r2SCAN meta-GGA gives BaAu3Ga (space group I4mm, No. 107) a density of states N(E) averaged over approximately EF ± 0.2 eV of 0.423 states/eV per atom.
HSEsol gives CrMoP2 (space group P-6m2, No. 187) (P-6m2 order with 12% unlike pairs) a computed electronic band gap of 0.00 eV.
DFT-LDA predicts that Re2SSeTe2 (space group R3m, No. 160) (remark: doubtful: it relaxed to a cell whose proportions differ from the given one's by over 8%) has an average volume per atom of 20.4 Å³ per atom.
GLLB-SC predicts that chalcopyrite copper aluminium ditelluride (-2.25% uniaxial strain along [001]) has an effective mass of electrons of 0.14 m₀.